Crystal, Space group, Method, Remark, Energy of mixing from Ni3Co and Pt3Co in the Pm-3m structure [meV/atom]
tetragonal NiPt2Co, P4/mmm, DFT (PBEsol), doubtful: the cell and its end members may not have kept one structure, -44.27